Calculated properties

gaseous ReF (name: rhenium monofluoride) was studied in G0W0@ωB97X-D3(BJ)//ωB97X-D3(BJ) (remark: not checked against measurements; a ground state's spin is unsure), where its binding energy of occupied level 7 (counted from the highest, with levels of like energy grouped) equals 16.0 eV and its binding energy of occupied level 8 (counted from the highest, with levels of like energy grouped) equals 35.9 eV. gaseous GeH2(OMe) (name: dihydrido(methoxo)germanium) was studied in G0W0@ωB97X-D3(BJ)//ωB97X-D3(BJ) (remark: not checked against measurements), where its binding energy of occupied level 7 (counted from the highest, with levels of like energy grouped) equals 14.8 eV, its binding energy of occupied level 8 (counted from the highest, with levels of like energy grouped) equals 15.6 eV, its binding energy of occupied level 9 (counted from the highest, with levels of like energy grouped) equals 17.9 eV, its binding energy of occupied level 10 (counted from the highest, with levels of like energy grouped) equals 18.4 eV, its binding energy of occupied level 11 (counted from the highest, with levels of like energy grouped) equals 22.4 eV and its binding energy of occupied level 12 (counted from the highest, with levels of like energy grouped) equals 30.7 eV. Within G0W0@ωB97X-D3(BJ)//ωB97X-D3(BJ), gaseous WF5(NiPr2) (name: (diisopropylamido)pentafluorotungsten) (remark: not checked against measurements) is found to have a binding energy of occupied level 7 (counted from the highest, with levels of like energy grouped) of 13.8 eV, a binding energy of occupied level 8 (counted from the highest, with levels of like energy grouped) of 13.8 eV, a binding energy of occupied level 9 (counted from the highest, with levels of like energy grouped) of 14.1 eV, a binding energy of occupied level 10 (counted from the highest, with levels of like energy grouped) of 14.2 eV, a binding energy of occupied level 11 (counted from the highest, with levels of like energy grouped) of 14.2 eV and a binding energy of occupied level 12 (counted from the highest, with levels of like energy grouped) of 14.8 eV. gaseous SiMeCl2 (name: dichloro(methyl)silicon) was studied in G0W0@ωB97X-D3(BJ)//ωB97X-D3(BJ) (remark: not checked against measurements), where its binding energy of occupied level 7 (counted from the highest, with levels of like energy grouped) equals 13.9 eV, its binding energy of occupied level 8 (counted from the highest, with levels of like energy grouped) equals 15.1 eV, its binding energy of occupied level 9 (counted from the highest, with levels of like energy grouped) equals 15.3 eV, its binding energy of occupied level 10 (counted from the highest, with levels of like energy grouped) equals 16.7 eV, its binding energy of occupied level 11 (counted from the highest, with levels of like energy grouped) equals 17.2 eV and its binding energy of occupied level 12 (counted from the highest, with levels of like energy grouped) equals 23.3 eV.